Crystal & Case & Theory & Remark & Energy relative to 0.5 perovskite CaTiO3 + 0.5 perovskite CaZrO3 [meV per formula unit] \\
\hline
CaTiO$_{3}$/CaZrO$_{3}$ superlattice (perovskite structure, (110) orientation) & 1 and 1 cation planes in turn, stress-free & LDA & not checked against measurements & 96.7 \\